Calculated properties

CaMg8Al4 (space group C2/m, #12), neutral Ca on the Al site (Ca_Al), 26-atom cell by HSE03 => density of states N(E) averaged over approximately EF ± 0.4 eV 0.373 states/eV per atom
Ag3Te (space group Pm-3m, #221), neutral Ag vacancy (V_Ag), 32-atom cell by r2SCAN+SOC => density of states N(E) averaged over approximately EF ± 0.4 eV 0.212 states/eV per atom
Sc6S5 (space group C2/m, #12) by optB88-vdW => density of states N(E) averaged over approximately EF ± 0.4 eV 0.533 states/eV per atom
Nb2AlC MAX phase, substitutional Sb on the Al site (Sb_Al), 1 in 8 by r2SCAN+SOC => density of states N(E) averaged over approximately EF ± 0.4 eV 0.372 states/eV per atom